Simulation summary

r2SCAN+rVV10 gives triclinic C10H12N2O (P-1) an energy above the ground-state hull of 183 meV atom⁻¹, a crystal binding energy relative to isolated atoms of 4.82 eV/atom and a volumetric mass density of 1.33 g/cm³.
DFT (r2SCAN) gives orthorhombic Hf3Zr2Sn (Cmmm) a DOS at E_F of 0.66 per eV per atom.